Calculated properties

Calculations on Na migration by the interstitial mechanism in ZrO2 (monoclinic, charge +1) with RPA+ on HSE06's orbitals (remark: this method missed its lab check) yield a migration energy barrier Em within the (-1 0 2) plane of 2.58 eV.

With HSE06, we obtain for Li vacancy migration in LiH (rock-salt, -1 charge state) a migration energy for a single jump over the shortest distance (2.83 Å) of 0.53 eV.

With CCSD(T) embedded in RPA+, we obtain for H migration by the interstitial mechanism in In2O3 (bixbyite, charge +1) (remark: this method missed its lab check) a migration barrier in all three dimensions of 0.87 eV.

Calculations on Na migration by the interstitial mechanism in TiO2 (anatase, charge +1) with r2SCAN (remark: this method missed its lab check) yield a migration barrier in all three dimensions of 0.51 eV.

Calculations on vacancy-assisted diffusion of substitutional Sc on Al sites in Al2O3 (θ-phase, -3 charge state) with HSE06 (remark: this method missed its lab check) yield a ΔEm ([0 1 0] direction) of 2.53 eV.

Calculations on interstitial Au diffusion in GaAs [F-43m] (zinc-blende, +1 charge state) with HSE06 yield an energy barrier for three-dimensional migration of 0.21 eV.

With RPA+ on r2SCAN's orbitals, we obtain for interstitial Ag diffusion in Si (diamond-cubic, +1 charge state) a migration barrier in all three dimensions of 0.38 eV.

Calculations on interstitial Na diffusion in SiC (3C, +1 charge state) with RPA+ on r2SCAN's orbitals (remark: this method missed its lab check) yield a migration barrier in all three dimensions of 2.01 eV.

Calculations on interstitial Cu diffusion in Ga2O3 (β-phase, +2 charge state, unpaired electrons: 1) with RPA+ on r2SCAN's orbitals (remark: this method missed its lab check) yield a ΔEm ([0 1 0] direction) of 0.21 eV.

With HSE06, we obtain for N migration by the vacancy mechanism in GeO2 (α-quartz, on O's site, paired with a vacancy of O, charge +1) (remark: r2SCAN's barrier changed by -0.34 eV from the smaller supercell to the larger, so it may not be converged in the cell's size; In r2SCAN a form with the empty site further from the guest, or the host further rearranged, lies up to 1.4 eV below the lowest compact form; The r2SCAN search in 243 sites also met a path whose top is at only about 2.0 eV; this method missed its lab check) a migration barrier in all three dimensions of 2.96 eV.

Calculations on O vacancy migration in HfO2 [Pbca] (ion charge: -2, path: the easiest) with r2SCAN on a learned potential's paths yield a migration energy ΔEm of 0.73 eV.

Calculations on interstitial Mg diffusion in HfSiO4 (zircon-type, +2 charge state) with CCSD(T) embedded in RPA+ (remark: this method missed its lab check) yield a ΔEm ([0 0 1] direction) of 0.34 eV.

Calculations on Al vacancy migration in AlN (wurtzite, -3 charge state) with r2SCAN (remark: not checked against measurements) yield a migration energy for a single jump over the shortest distance (3.07 Å) of 2.47 eV.

With CCSD(T) embedded in RPA+, we obtain for S vacancy migration in MgS (rock-salt, +2 charge state) (remark: not checked against measurements) a migration energy for a single jump over the shortest distance (3.68 Å) of 1.86 eV.

Calculations on interstitial Ba diffusion in Sc2Ba3O5S [P4/mmm] (ion charge: 2, path: the easiest) with r2SCAN on a learned potential's paths yield a migration energy ΔEm of 0.12 eV.

Calculations on Y migration by the interstitial mechanism in rock-salt YN [Fm-3m] (charge: 3, path: the easiest) with HSE06 on a learned potential's paths yield a migration energy ΔEm of 1.24 eV.

Calculations on vacancy-assisted diffusion of substitutional Ge on In sites in InP (zinc-blende, -2 charge state) with RPA+ on HSE06's orbitals (remark: this method missed its lab check) yield a migration barrier in all three dimensions of 2.67 eV.

Calculations on vacancy-assisted diffusion of substitutional O on F sites in CaF2 (fluorite-type, neutral) with RPA+ on r2SCAN's orbitals (remark: this method missed its lab check) yield a migration barrier in all three dimensions of 1.01 eV.

Calculations on interstitial Pd diffusion in ZnTe (zinc-blende, neutral) with HSE06 (remark: this method missed its lab check) yield a migration barrier in all three dimensions of 0.21 eV.

Calculations on Sb vacancy migration in TaSbO4 [Pnna] (ion charge: 3, path: the easiest) with r2SCAN on a learned potential's paths yield a migration energy ΔEm of 1.75 eV.

With RPA+ on r2SCAN's orbitals, we obtain for F vacancy migration in BaF2 (fluorite-type, +1 charge state) a migration energy for a single jump over the shortest distance (3.10 Å) of 0.39 eV.

Calculations on interstitial Fe diffusion in WS2 (bulk 2H, neutral, unpaired electrons: 2) with RPA+ on r2SCAN's orbitals (remark: r2SCAN's gap at that k-point is only 0.49 eV in one structure, and the RPA is unsure at small gaps; this method missed its lab check) yield a migration energy barrier Em within the (0 0 1) plane of 0.59 eV.

With RPA+ on r2SCAN's orbitals, we obtain for interstitial N diffusion in BeO (wurtzite, -1 charge state) (remark: this method missed its lab check) a migration barrier in all three dimensions of 1.71 eV.

With RPA+ on HSE06's orbitals, we obtain for interstitial Ag diffusion in SnO (tetragonal, +1 charge state) (remark: this method missed its lab check) a migration energy barrier Em within the (0 0 1) plane of 0.36 eV.

Calculations on interstitial Au diffusion in La2O3 (hexagonal, +1 charge state) with r2SCAN (remark: this method missed its lab check) yield a migration energy barrier Em within the (0 0 1) plane of 0.48 eV.

Calculations on F vacancy migration in ThRbSe2F [P2_1/m] (ion charge: -1, path: the easiest) with r2SCAN+rVV10 on a learned potential's paths yield a migration energy ΔEm of 0.89 eV.

Calculations on interstitial B diffusion in Pt [Fm-3m] (fcc) with r2SCAN yield an energy barrier for three-dimensional migration of 1.22 eV.

Calculations on Na migration by the interstitial mechanism in MgO (rock-salt, charge +1) with HSE06 (remark: this method missed its lab check) yield a migration barrier in all three dimensions of 0.31 eV.

With HSE06, we obtain for vacancy-assisted diffusion of substitutional Ge on Sn sites in SnO2 [P4_2/mnm] (rutile, -4 charge state) (remark: r2SCAN's barrier changed by -0.31 eV from the smaller supercell to the larger, so it may not be converged in the cell's size) an energy barrier for three-dimensional migration of 2.46 eV and a maximum E_saddle among steps that move the dopant of 2.46 eV.

With CCSD(T) embedded in RPA+, we obtain for interstitial H diffusion in C (diamond-cubic, +1 charge state) a migration barrier in all three dimensions of 0.17 eV.

With HSE06 on a learned potential's paths, we obtain for Ag vacancy migration in CuAgS [Pnma] (ion charge: 1, path: the easiest) a migration energy ΔEm of 0.11 eV.

With RPA+ on HSE06's orbitals, we obtain for interstitial Zn diffusion in ZrHfO4 (ordered ferroelectric, +2 charge state) (remark: this method missed its lab check) a ΔEm ([1 0 0] direction) of 1.67 eV.